{"formula": "cubic aluminum phosphide (AlP)", "sg": "F-43m, no. 216", "case": "in shear on (111) along [1-10], other stresses relaxed", "xc": "DFT-r2SCAN", "relative change in shear-plane spacing at 1.4% shear strain [%]": 0.0, "relative change in shear-plane spacing at 3.5% shear strain [%]": 0.0, "relative change in shear-plane spacing at 7% shear strain [%]": 0.0, "relative change in shear-plane spacing at 10.5% shear strain [%]": 0.1, "relative change in shear-plane spacing at 14% shear strain [%]": 0.1, "relative change in shear-plane spacing at 17.5% shear strain [%]": 0.0}
{"formula": "cubic Ru", "sg": "Fm-3m, no. 225", "case": "in shear on (110) along [1-10], other stresses relaxed", "xc": "DFT-r2SCAN", "remark": "past the first instability in r2SCAN", "relative change in shear-plane spacing at 14% shear strain [%]": 0.2, "relative change in shear-plane spacing at 17.5% shear strain [%]": 0.3, "relative change in shear-plane spacing at 21% shear strain [%]": 0.3, "relative change in shear-plane spacing at 24.5% shear strain [%]": 0.2, "relative change in shear-plane spacing at 26.4% shear strain [%]": 0.0, "relative change in shear-plane spacing at 28% shear strain [%]": -0.1}